silanol-terminated alpha-cristobalite SiO2 (101) surface, 4.9 OH nm⁻², all single silanols, etch step (*O)SiF3 + HF(g) → *OH + SiF4(g) (HF breaking the last Si-O back bond; once the site has reacted with 2 HF), 1.63 nm² supercell / rev-vdW-DF2//r2SCAN+rVV10 (remark: not checked against measurements) / adsorption energy before reaction (negative if bound): -0.69 eV / reaction energy (from the separated reactants to the separated products): -0.16 eV / reaction energy (from the separated reactants to the separated products, at the best site found): -0.22 eV / reaction energy (from the separated reactants to the adsorbed products, before desorption): -0.34 eV / desorption energy of the gaseous product: 0.19 eV
Br-covered Si(111), reaction H(g) + Br* → HBr(g) (abstraction by a radical) at a surface Si atom, 1.15 nm² cell / rev-vdW-DF2//r2SCAN+rVV10 (remark: not checked against measurements) / adsorption energy before reaction (negative if bound): -0.67 eV / reaction energy (from the separated reactants to the separated products): -0.56 eV / reaction energy (from the separated reactants to the adsorbed products, before desorption): -0.86 eV / desorption energy of the gaseous product: 0.30 eV